Compound  Space group  Case  Theory  Result
Ag3Au3Al2  P-62m, No. 189  -  r2SCAN meta-GGA  Vzz(Ag) -3.76 ×10²¹ V/m²; asymmetry parameter η of the Ag EFG tensor 0.63; Vzz(Al) -0.14 ×10²¹ V/m²; asymmetry parameter η of the Al EFG tensor 0.00; magnitude of the Al quadrupole coupling constant 0.492 MHz; highest-frequency Al NQR line 0.148 MHz
Ti5Sn2Sb  Pbam, No. 55  Sn-119 Mossbauer data  r2SCAN meta-GGA  Sn Mössbauer isomer shift with respect to CaSnO3 or SnO2 1.69 mm/s; quadrupole splitting ΔEQ of Sn -0.52 mm/s; Vzz(Sn) 6.27 ×10²¹ V/m²; asymmetry parameter η of the Sn EFG tensor 0.03